{"compound": "WPaAlO₇", "space_group": "R3m, #160", "method": "DFT-r2SCAN", "magnetization M [μB/atom]": 0.00}
{"compound": "Cu5Te3Se2", "space_group": "Pmmn", "method": "r²SCAN+rVV10", "magnetization M [μB/atom]": 0.00}
{"compound": "OsHf₆Sb₂", "space_group": "P6̄2m, #189", "method": "PBEsol, quasi-harmonic to first order", "direction-averaged linear CTE at room temperature from PBEsol [ppm/°C]": 8.9, "average linear thermal expansion coefficient from 300 to 1000 K calculated with PBEsol [ppm/°C]": 9.1, "PBEsol Grüneisen parameter γ at room temperature": 1.82}
{"compound": "Y₂Br₂Cl", "space_group": "C2/m, #12", "method": "HSE06+D3", "V/N [Å^3/atom]": 26.6}
{"compound": "YScB4C4", "space_group": "P4/m", "method": "DFT-r2SCAN", "V/N [Å^3/atom]": 9.7}
{"compound": "CoMoP₂", "space_group": "P6₃/mmc, #194", "method": "DFT-r2SCAN", "r2SCAN electron-phonon resistivity at room temperature in the lowest-resistivity direction [micro-ohm cm]": 22.42, "ratio of the largest to the smallest principal resistivity calculated with r2SCAN": 1.36, "phonon-limited resistivity at 77 K from the Ziman formula (r2SCAN) [micro-ohm cm]": 3.47, "phonon-limited (1/ρ)(dρ/dT) at room temperature from r2SCAN [% per K]": 0.39, "Drude relaxation time at room temperature (r2SCAN) [fs]": 9.1, "ħω_p (r²SCAN) [eV]": 4.45}
{"compound": "AgAlSe2", "space_group": "P-4m2", "method": "DD-RSH-CAM with spin-orbit coupling", "theoretical excess of the smallest direct bandgap over the fundamental bandgap at the DD-RSH-CAM level [eV]": 0.00}
{"compound": "NaPaN2", "space_group": "I41/amd", "method": "DFT-r2SCAN", "mass per unit volume [g/cc]": 7.88, "E_coh per atom [eV atom⁻¹]": 5.68}